* La2Ti3O9 [C2/m, No. 12], conduction-band electrons: HSE06 with spin–orbit coupling absolute Seebeck coefficient S(T = 600 K) at doping level N = 1e+18 cm⁻³ -617 μV K⁻¹, absolute Seebeck coefficient S(T = 600 K) at doping level N = 1e+19 cm⁻³ -419 μV K⁻¹, absolute Seebeck coefficient S(T = 600 K) at doping level N = 1e+20 cm⁻³ -227 μV K⁻¹, absolute Seebeck coefficient S(T = 600 K) at doping level N = 1e+21 cm⁻³ -69 μV K⁻¹
* Ag2CdSnSe2S2 [Fmm2, No. 42]: r2SCAN+rVV10 percent a-axis strain at 1% volumetric strain 0.39, Δb/b (%) per 1% ΔV/V 0.30, percent expansion of the c axis for 1% volume expansion 0.32
* stannite CuZn2GaSe4: DFT-r2SCAN frequency of the most intense IR-active phonon 210 cm^-1, intensity of the strongest IR band 366 km/mol, total infrared intensity 1287 km/mol, largest ωLO among the polar modes 260 cm^-1
* Ta2Rh2GaSb [I-42d, No. 122], conduction-band electrons: HSE06 with spin–orbit coupling maximum power factor per unit relaxation time (PF/τ) at 300 K 7.1 ×10¹⁰ W/(m K² s), maximum power factor per unit relaxation time (PF/τ) at 600 K 18 ×10¹⁰ W/(m K² s), maximum power factor per unit relaxation time (PF/τ) at 900 K 29 ×10¹⁰ W/(m K² s)
* CaB2N2H10 [C2]: r2SCAN+rVV10 phonon cutoff frequency 3528 cm^-1, maximum ωLO(Γ) 3528 cm^-1, arithmetic mean of the phonon frequencies 1170 cm^-1, TD derived from the average phonon frequency 2245 K, width of the largest phonon bandgap 1054 cm^-1, zero-point energy correction 217.6 meV atom⁻¹
* ordered BaI1.5Br0.5 [C2/m, No. 12], T = 300 K: r2SCAN+rVV10 grain-interior phonon thermal conductivity parallel to a at 100 nm grain size 0.46 W m-1 K-1, b-axis κph within one 100 nm crystallite 0.71 W m-1 K-1, intragranular κ_lat along the c axis (grain size 100 nm) 0.41 W m-1 K-1
* Al4As2O9 [Pbam, No. 55], conduction-band electrons: HSE06 with spin–orbit coupling absolute Seebeck coefficient S(T = 300 K) at doping level N = 1e+18 cm⁻³ -468 μV K⁻¹, absolute Seebeck coefficient S(T = 300 K) at doping level N = 1e+19 cm⁻³ -274 μV K⁻¹, absolute Seebeck coefficient S(T = 300 K) at doping level N = 1e+20 cm⁻³ -106 μV K⁻¹, absolute Seebeck coefficient S(T = 300 K) at doping level N = 1e+21 cm⁻³ -27 μV K⁻¹
* filled skutterudite SrFe4Sb12: DFT-r2SCAN direction-averaged coefficient of linear thermal expansion (CLTE) at 300 K 13.5 ×10⁻⁶ K⁻¹, mean CLTE, 300 K to 1000 K 14.0 ×10⁻⁶ K⁻¹, coefficient of thermal expansion at 300 K in the full quasiharmonic approximation 14.8 ×10⁻⁶ K⁻¹, Gruneisen constant at 300 K 1.61, (∂P/∂T)_V at 300 K 2.8 MPa/K, volumetric expansion from zero-point vibrations relative to the static lattice 0.46 % of volume
* Ba2MgAsP [Cmc21, No. 36], conduction-band electrons: HSE06 with spin–orbit coupling absolute Seebeck coefficient S(T = 900 K) at doping level N = 1e+18 cm⁻³ -571 μV K⁻¹, absolute Seebeck coefficient S(T = 900 K) at doping level N = 1e+19 cm⁻³ -375 μV K⁻¹, absolute Seebeck coefficient S(T = 900 K) at doping level N = 1e+20 cm⁻³ -194 μV K⁻¹, absolute Seebeck coefficient S(T = 900 K) at doping level N = 1e+21 cm⁻³ -89 μV K⁻¹
* Tl2Te3O7 [P-1, No. 2]: DFT-r2SCAN mean on-site force constant Φii of Tl 48 N/m, mean on-site force constant Φii of Te 429 N/m, mean on-site force constant Φii of O 186 N/m
* double perovskite Ba2CaTeO6, T = 300 K: DFT-r2SCAN median mean free path (MFP) of heat-conducting phonons 8.0 nm, κ-weighted median phonon speed 2.8 km s⁻¹, median lifetime of heat-carrying phonons 3.1 ps
* BaAu2O2 [I41/amd, No. 141]: DFT-r2SCAN mean longitudinal optical phonon energy 20 meV
* Ca4GeSi [R-3m], electrons: r2SCAN with spin–orbit coupling (remark: The undoped crystal's own electrons and holes change the coefficient by 10 μV/K or more up to 10¹⁸ per cm³ at 600 K and up to 10¹⁹ at 900 K, and the second set's often at heavier doping and lower temperature too. Those values hang on the gap, and on giving electrons and holes the same relaxation time. r2SCAN usually makes a gap too narrow. HSE06 gives these bands a gap of 0.99 eV) absolute Seebeck coefficient S(T = 600 K) at doping level N = 1e+18 cm⁻³ -563 μV K⁻¹, absolute Seebeck coefficient S(T = 600 K) at doping level N = 1e+19 cm⁻³ -387 μV K⁻¹, absolute Seebeck coefficient S(T = 600 K) at doping level N = 1e+20 cm⁻³ -201 μV K⁻¹, absolute Seebeck coefficient S(T = 600 K) at doping level N = 1e+21 cm⁻³ -71 μV K⁻¹
* Ca3V2O8 [C2/m]: DFT-r2SCAN (remark: has imaginary modes) frequency of the most unstable phonon mode -80 cm^-1, phonon cutoff frequency 1011 cm^-1, maximum ωLO(Γ) 1011 cm^-1
* Ca4Mn2O7 [Cmce, No. 64]: r2SCAN+U and HSE06 high-frequency dielectric constant 4.06, ionic part of the relative permittivity 11.9, index of refraction 2.02, Δn 0.058, normal-incidence reflectivity from ε∞ 0.113, electronic polarizability αe 19.5 Å³ per formula unit
* BaAgBiTe3 [P21/m]: r2SCAN+rVV10 (remark: without LO-TO splitting) highest optical phonon frequency at Γ 126 cm^-1
* Ba4Se3S [Pmmm]: r2SCAN+rVV10 and r2SCAN Fröhlich polaron coupling constant for holes 2.81, Eb (hole polaron) 70 meV, polaron effective mass mp* (holes) 1.4 m_e, mean longitudinal optical phonon energy 24 meV
* Rb2LiAsO4 [Cmc21, No. 36], conduction-band electrons: r2SCAN with spin–orbit coupling absolute Seebeck coefficient S(T = 600 K) at doping level N = 1e+18 cm⁻³ -485 μV K⁻¹, absolute Seebeck coefficient S(T = 600 K) at doping level N = 1e+19 cm⁻³ -290 μV K⁻¹, absolute Seebeck coefficient S(T = 600 K) at doping level N = 1e+20 cm⁻³ -118 μV K⁻¹
* SrLaON [R3m, No. 160]: DFT-r2SCAN (remark: without LO-TO splitting) highest optical phonon frequency at Γ 470 cm^-1
* BSF [P21/m, No. 11]: r2SCAN+rVV10 (remark: without LO-TO splitting) highest optical phonon frequency at Γ 1266 cm^-1
* Y2Ru3Ge5 [Ibam, No. 72]: r2SCAN with spin–orbit coupling (remark: The undoped crystal's own electrons and holes change the coefficient by 10 μV/K or more up to 10²⁰ per cm³ at 300 K, up to 10²¹ at 600 K and up to 10²¹ at 900 K, and the second set's often at heavier doping and lower temperature too. Those values hang on the overlap, and on giving electrons and holes the same relaxation time. HSE06 gives these bands no gap) undoped Seebeck coefficient at 300 K in the density-of-states scattering model 0 μV K⁻¹, undoped Seebeck coefficient at 600 K in the density-of-states scattering model 1 μV K⁻¹, undoped Seebeck coefficient at 900 K in the density-of-states scattering model 2 μV K⁻¹
* BiInTe [Pnma, No. 62], T = 600 K: r2SCAN+rVV10 grain-interior phonon thermal conductivity parallel to a at 100 nm grain size 0.68 W m-1 K-1, b-axis κph within one 100 nm crystallite 1.4 W m-1 K-1, intragranular κ_lat along the c axis (grain size 100 nm) 0.42 W m-1 K-1
* Zn2AlO2N [Cmc21, No. 36]: DFT-r2SCAN (remark: without LO-TO splitting) highest optical phonon frequency at Γ 782 cm^-1
* BaCu2GeSe4 [P3121, No. 152]: r2SCAN and r2SCAN+rVV10 largest ωLO among the polar modes 283 cm^-1
* Pb2PdBr6 [P21/c]: r2SCAN+rVV10 and r2SCAN frequency of the most intense IR-active phonon 36 cm^-1, intensity of the strongest IR band 164 km/mol, total infrared intensity 1043 km/mol, largest ωLO among the polar modes 250 cm^-1
* CaLa2O4 [Pnma, No. 62]: DFT-r2SCAN (remark: has imaginary modes) frequency of the most unstable phonon mode -51 cm^-1, phonon cutoff frequency 572 cm^-1, maximum ωLO(Γ) 572 cm^-1
* MgSn(BO3)2 [R-3]: DFT-r2SCAN high-frequency dielectric constant 3.17, ionic part of the relative permittivity 4.90, index of refraction 1.78, Δn 0.123, normal-incidence reflectivity from ε∞ 0.079, electronic polarizability αe 9.61 Å³ per formula unit
* PdPtTeO6 [P-31c], at 300 K: DFT-r2SCAN median mean free path (MFP) of heat-conducting phonons 84 nm, κ-weighted median phonon speed 2.7 km s⁻¹, median lifetime of heat-carrying phonons 28 ps
* NaCaSiO3(OH) [P21, No. 4]: DFT-r2SCAN specific heat cv at 298 K 0.832 J g⁻¹ K⁻¹
* Mn2NbO3(PO4) [Cm, No. 8], T = 300 K: r2SCAN+U cubic-to-harmonic force ratio in percent at classical thermal displacements 14, percentage contribution of four-phonon processes to the scattering of heat-carrying phonons 14, percentage contribution of tunneling to thermal conductivity 15
* Ga2AlCrO6 [R3, No. 146], T = 300 K: r2SCAN+U frequency below which phonons contribute 50% of κL 88 cm^-1, frequency below which phonons contribute 90% of κL 188 cm^-1
* ScMgZn2 [Fm-3m, No. 225]: DFT-r2SCAN median phonon energy weighted by contribution to the resistivity at 77 K 12 meV